The removal of one surface atom as Pd(g) on initially bare Pd(111), after adsorbing 3.8 O per nm² (0.79 nm² cell) was studied in rev-vdW-DF2//r2SCAN+rVV10 (remark: not checked against measurements; an upper bound; its electronic state is in doubt; r2SCAN+rVV10's magnetism here may be an artefact), where its minimum removal energy over the sites sampled, any ligands coming from the surface equals 5.16 eV.
Within rev-vdW-DF2//r2SCAN+rVV10, the removal of one surface atom as RhCl3(g) on initially bare Rh(111), after adsorbing 16.1 Cl per nm² (0.75 nm² cell) (remark: not checked against measurements; a rebuilt layer, which a real surface needn't reach; an upper bound; r2SCAN+rVV10's magnetism here may be an artefact) is found to have a minimum removal energy over the sites sampled, any ligands coming from the surface of 2.97 eV.
The removal of one surface atom as SnF4(g) on initially bare rutile SnO2(110) surface at HF coverage of 7.0 nm⁻² (surface unit cell of 1.29 nm²) was studied in HSE06//r2SCAN+rVV10 (remark: not checked against measurements; an upper bound; sensitive to the slab's thickness), where its minimum removal energy over the sites sampled, any ligands coming from the surface equals 4.10 eV.
Within r2SCAN+rVV10, the removal of one surface atom as SiI(g) on 4H-SiC(0001), with one H on each top Si atom, after replacing 6.1 H per nm² by I (0.98 nm² cell) (remark: not checked against measurements; an upper bound; on the hexagonally stacked one of this polytype's two terraces) is found to have a minimum removal energy over the sites sampled, any ligands coming from the surface of 8.19 eV.
The removal of one surface atom as Ge(g) on bare buckled-dimer Ge(100), p(2×2) cell, following sulfur adsorption to 6.3 × 10¹⁴ cm⁻² (surface unit cell of 1.28 nm²) was studied in HSE06//r2SCAN+rVV10 (remark: not checked against measurements; a rebuilt layer, which a real surface needn't reach; an upper bound), where its minimum removal energy over the sites sampled, any ligands coming from the surface equals 4.67 eV.
The removal of one surface atom as H2O(g) on (111)-oriented bixbyite Y2O3 hydroxylated to 3.1 bridging OH per nm² and then covered with 0.5 adsorbed HCl per nm² (surface unit cell of 1.94 nm²) was studied in rev-vdW-DF2//r2SCAN+rVV10 (remark: not checked against measurements; an upper bound), where its minimum removal energy over the sites sampled, any ligands coming from the surface equals 2.00 eV.
Within rev-vdW-DF2//r2SCAN+rVV10, the removal of one surface atom as H2O(g) on rearranged form of fluorinated α-Al2O3(1-102), with terminal F and bridging F, after adsorbing 6.6 HF per nm² (surface unit cell of 1.22 nm²) (remark: not checked against measurements; a rebuilt layer, which a real surface needn't reach; an upper bound) is found to have a minimum removal energy over the sites sampled, any ligands coming from the surface of 1.90 eV.
Within RPBE//r2SCAN+rVV10, the removal of one surface atom as TaO2(g) on tantalum (110) surface, bare before adsorption, with 6.5 × 10¹⁴ O atoms/cm² adsorbed (surface unit cell of 0.92 nm²) (remark: not checked against measurements; an upper bound) is found to have a minimum removal energy over the sites sampled, any ligands coming from the surface of 7.33 eV.
The removal of one surface atom as SiF2(g) on F/Si(111), coverage 11.7 F nm⁻², adsorbed on the clean 2×2 adatom/rest-atom reconstruction (surface unit cell of 1.53 nm²) was studied in HSE06//r2SCAN+rVV10 (remark: not checked against measurements; a rebuilt layer, which a real surface needn't reach; an upper bound), where its minimum removal energy over the sites sampled, any ligands coming from the surface equals 1.93 eV.
Within r2SCAN+rVV10, the removal of one surface atom as Ag(g) on silver (111) surface, bare before adsorption, with 6.9 × 10¹⁴ O atoms/cm² adsorbed (surface unit cell of 0.86 nm²) (remark: not checked against measurements; a rebuilt layer, which a real surface needn't reach; an upper bound) is found to have a minimum removal energy over the sites sampled, any ligands coming from the surface of 3.39 eV.
Within r2SCAN+rVV10, the removal of one surface atom as Ru(g) on ruthenium (10-10) surface, bare before adsorption, with 6.5 × 10¹⁴ N atoms/cm² adsorbed (surface unit cell of 0.92 nm²) (remark: not checked against measurements; an upper bound; its electronic state is in doubt; r2SCAN+rVV10's magnetism here may be an artefact) is found to have a minimum removal energy over the sites sampled, any ligands coming from the surface of 7.82 eV.
The removal of one surface atom as ZrI4(g) on ZrN(100) slab, initially bare, with I surface coverage of 9.5 atoms per square nanometre (surface unit cell of 0.84 nm²) was studied in r2SCAN+rVV10 (remark: not checked against measurements; an upper bound), where its minimum removal energy over the sites sampled, any ligands coming from the surface equals -0.39 eV.
Within HSE06//r2SCAN+rVV10, the removal of one surface atom as NH3(g) on GaN(0001), with NH2 on three in four of the top Ga atoms and NH3 on the rest, after adsorbing 5.7 HCl per nm² (1.05 nm² cell) (remark: not checked against measurements; a rebuilt layer, which a real surface needn't reach; an upper bound; the polar slab has an unscreened field) is found to have a minimum removal energy over the sites sampled, any ligands coming from the surface of 1.45 eV.
Within rev-vdW-DF2//r2SCAN+rVV10, the removal of one surface atom as CCl4(g) on diamond(111), with one H on each top C atom, after replacing 13.7 H per nm² by Cl (surface unit cell of 0.88 nm²) (remark: not checked against measurements; an upper bound; its electronic state is in doubt; this coverage is unstable against its neighbours, or a lower structure was missed) is found to have a minimum removal energy over the sites sampled, any ligands coming from the surface of 1.07 eV.
Within rev-vdW-DF2//r2SCAN+rVV10, the removal of one surface atom as SiCl(g) on pristine p(2×2)-reconstructed Si0.5Ge0.5(100) slab with tilted dimers after Cl adsorption at 6.5 per nm² (surface unit cell of 1.23 nm²) (remark: not checked against measurements; an upper bound; one random arrangement of the alloy) is found to have a minimum removal energy over the sites sampled, any ligands coming from the surface of 4.82 eV.
Within HSE06//r2SCAN+rVV10, the removal of one surface atom as SiF4(g) on HF-dosed β-Si3N4(10-10) with 4.5 nm⁻² NH2 and 4.5 nm⁻² NH, at HF coverage 6.0 nm⁻² (surface unit cell of 1.32 nm²) (remark: not checked against measurements; an upper bound) is found to have a minimum removal energy over the sites sampled, any ligands coming from the surface of 2.85 eV.